According to HSE06, Ti replacing Hf next to a N interstitial defect (Ti_Hf–Nᵢ) in monoclinic HfO₂ (remark: Ti_Hf–N_i can rearrange into a lower defect; N_i can rearrange into a lower defect) has a binding energy of the complex (isolated defects minus complex) for Fermi energy at mid-gap of 0.39 eV and a binding energy of the complex (isolated defects minus complex) for neutral pair from neutral constituents of 0.35 eV. According to HSE06, F replacing O next to Hf replacing Al (F_O–Hf_Al) in α-Al₂O₃ in #167 (remark: some electrons of F_O–Hf_Al(-4) may be the host's own; some electrons of Hf_Al(-2) may be the host's own) has a binding energy of the complex (isolated defects minus complex) for (F_O–Hf_Al)⁻⁴ from F_O⁻¹ + Hf_Al⁻² + e⁻ of 2.85 eV. At the PBE0 level, Li replacing Ga next to a Li interstitial defect (Li_Ga–Liᵢ) in β-Ga₂O₃ (remark: the host may rearrange around Li_Ga–Li_i(+2)) shows a binding energy of the complex (isolated defects minus complex) for (Li_Ga–Liᵢ)⁺² from Li_Ga⁺¹ + Liᵢ⁺¹ of 0.42 eV. According to PBE0, In on Sn's site next to Sb on Sn's site in rutile SnO2 in P42/mnm has a binding energy of the complex (isolated defects minus complex) for (In_Sn–Sb_Sn)⁺¹ from In_Sn⁰ + Sb_Sn⁺¹ of 0.26 eV and a binding energy of the complex (isolated defects minus complex) for (In_Sn–Sb_Sn)⁰ from In_Sn⁻¹ + Sb_Sn⁺¹ of 0.53 eV. According to HSE06, a C substitutional next to a S substitutional (C_Si–S_Si) in Si-I has a binding energy of the complex (isolated defects minus complex) for Fermi energy at the valence band edge of 0.11 eV, a binding energy of the complex (isolated defects minus complex) for Fermi energy at mid-gap of 0.81 eV, a binding energy of the complex (isolated defects minus complex) for Fermi energy at the conduction band edge of 1.14 eV and a binding energy of the complex (isolated defects minus complex) for neutral pair from neutral constituents of 1.14 eV. At the r2SCAN level, N replacing Se next to the Zn vacancy (N_Se–V_Zn) in zinc blende ZnSe in #216 (remark: N_Se–v_Zn can rearrange into a lower defect) shows a binding energy of the complex (isolated defects minus complex) for (N_Se–V_Zn)⁻² from N_Se⁻¹ + V_Zn⁻¹ of -0.06 eV and a binding energy of the complex (isolated defects minus complex) for (N_Se–V_Zn)⁻³ from N_Se⁻¹ + V_Zn⁻² of -1.53 eV. According to r2SCAN, C on N's site next to Ga on Al's site in wurtzite AlN in P63mc has a binding energy of the complex (isolated defects minus complex) for (C_N–Ga_Al)⁺¹ from C_N⁺¹ + Ga_Al⁰ of 0.27 eV, a binding energy of the complex (isolated defects minus complex) for (C_N–Ga_Al)⁰ from C_N⁰ + Ga_Al⁰ of 0.25 eV and a binding energy of the complex (isolated defects minus complex) for (C_N–Ga_Al)⁻¹ from C_N⁻¹ + Ga_Al⁰ of 0.28 eV. According to HSE06, As replacing N next to Be replacing Ga (As_N–Be_Ga) in α-GaN (remark: As_N–Be_Ga(+4) can rearrange into a lower defect; As_N–Be_Ga(+4) has rearranged away from the named sites; As_N–Be_Ga(+4) may not be converged; As_N–Be_Ga can rearrange into a lower defect) has a binding energy of the complex (isolated defects minus complex) for Fermi energy at the valence band edge of 2.62 eV. At the HSE06 level, Be on Si's site next to Sc on Si's site in 4H-SiC in P63mc (remark: Be_Si–Sc_Si(+1) can rearrange into a lower defect; Be_Si–Sc_Si can rearrange into a lower defect) shows a binding energy of the complex (isolated defects minus complex) for (Be_Si–Sc_Si)⁺¹ from Be_Si⁰ + Sc_Si⁰ + h⁺ of 1.39 eV. At the r2SCAN level, C replacing Si next to the O vacancy (C_Si–V_O) in low quartz (SiO₂) (remark: some electrons of C_Si(-2) may be the host's own; the host may rearrange around C_Si(-2)) shows a binding energy of the complex (isolated defects minus complex) for (C_Si–V_O)⁻² from C_Si⁻² + V_O⁰ of 1.67 eV. According to HSE06, Be replacing In next to the P vacancy (Be_In–V_P) in cubic InP in #216 has a binding energy of the complex (isolated defects minus complex) for (Be_In–V_P)⁺² from Be_In⁻¹ + V_P⁺³ of 1.25 eV and a binding energy of the complex (isolated defects minus complex) for (Be_In–V_P)⁰ from Be_In⁻¹ + V_P⁺¹ of 0.72 eV. According to HSE06, Y on Ca's site next to Y on Ca's site in CaF2 in Fm-3m (remark: the host may rearrange around Y_Ca–Y_Ca(-1); the host may rearrange around Y_Ca(-1)) has a binding energy of the complex (isolated defects minus complex) for (Y_Ca–Y_Ca)⁻¹ from Y_Ca⁻¹ + Y_Ca⁰ of 1.13 eV. At the r2SCAN level, P on Si's site next to Y on Hf's site in HfSiO4 in I41/amd shows a binding energy of the complex (isolated defects minus complex) for (P_Si–Y_Hf)⁰ from P_Si⁺¹ + Y_Hf⁻¹ of 0.47 eV and a binding energy of the complex (isolated defects minus complex) for (P_Si–Y_Hf)⁻² from P_Si⁻¹ + Y_Hf⁻¹ of 0.00 eV. At the HSE06 level, Nb replacing W next to the W vacancy (Nb_W–V_W) in 2H-WS₂ (remark: Nb_W–v_W(-3) may not be converged; v_W(-3) may not be converged) shows a binding energy of the complex (isolated defects minus complex) for Fermi energy at the conduction band edge of -0.75 eV. At the r2SCAN level, Al replacing Zn next to Cl replacing O (Al_Zn–Cl_O) in wurtzite ZnO in #186 shows a binding energy of the complex (isolated defects minus complex) for (Al_Zn–Cl_O)⁺² from Al_Zn⁺¹ + Cl_O⁺¹ of -0.93 eV. According to r2SCAN, Cl replacing O next to Mg replacing Zr (Cl_O–Mg_Zr) in monoclinic ZrO₂ in #14 has a binding energy of the complex (isolated defects minus complex) for (Cl_O–Mg_Zr)⁻¹ from Cl_O⁺¹ + Mg_Zr⁻² of 1.59 eV and a binding energy of the complex (isolated defects minus complex) for (Cl_O–Mg_Zr)⁻² from Cl_O⁰ + Mg_Zr⁻² of 1.29 eV. According to HSE06, Si replacing In next to a F interstitial defect (Si_In–Fᵢ) in c-In₂O₃ (remark: the host may rearrange around Si_In–F_i(+1); Si_In–F_i can rearrange into a lower defect; F_i can rearrange into a lower defect) has a binding energy of the complex (isolated defects minus complex) for (Si_In–Fᵢ)⁺¹ from Si_In⁺¹ + Fᵢ⁰ of 1.05 eV. At the HSE06 level, F replacing O next to N replacing O (F_O–N_O) in cubic MgO in #225 (remark: F_O–N_O(+4) may not be converged) shows a binding energy of the complex (isolated defects minus complex) for (F_O–N_O)⁺⁴ from F_O⁺¹ + N_O⁺³ of -0.80 eV. According to r2SCAN, B replacing Si next to P replacing Si (B_Si–P_Si) in β-Si₃N₄ has a binding energy of the complex (isolated defects minus complex) for (B_Si–P_Si)⁺¹ from B_Si⁰ + P_Si⁺¹ of 0.23 eV, a binding energy of the complex (isolated defects minus complex) for (B_Si–P_Si)⁰ from B_Si⁻¹ + P_Si⁺¹ of 0.71 eV and a binding energy of the complex (isolated defects minus complex) for (B_Si–P_Si)⁻² from B_Si⁻¹ + P_Si⁻¹ of -0.10 eV. At the r2SCAN level, Mg replacing Hf next to Y replacing Hf (Mg_Hf–Y_Hf) in monoclinic HfZrO₄ in #7 (atomically ordered alloy) (remark: Mg_Hf–Y_Hf can rearrange into a lower defect; the host may rearrange around Mg_Hf(+1); a lower state of Mg_Hf(+1) may be missing) shows a binding energy of the complex (isolated defects minus complex) for (Mg_Hf–Y_Hf)⁰ from Mg_Hf⁺¹ + Y_Hf⁻¹ of 1.01 eV. According to r2SCAN, Al replacing Zn next to a H interstitial defect (Al_Zn–Hᵢ) in sphalerite (ZnS) has a binding energy of the complex (isolated defects minus complex) for (Al_Zn–Hᵢ)⁺² from Al_Zn⁺¹ + Hᵢ⁺¹ of -0.54 eV and a binding energy of the complex (isolated defects minus complex) for (Al_Zn–Hᵢ)⁰ from Al_Zn⁺¹ + Hᵢ⁻¹ of 1.08 eV. At the HSE06 level, As replacing Si next to P replacing Si (As_Si–P_Si) in zinc blende SiGe (atomically ordered alloy) (remark: As_Si–P_Si(+1) can rearrange into a lower defect; As_Si–P_Si can rearrange into a lower defect; P_Si(+1) can rearrange into a lower defect) shows a binding energy of the complex (isolated defects minus complex) for (As_Si–P_Si)⁺¹ from As_Si⁺¹ + P_Si⁺¹ + e⁻ of -0.09 eV.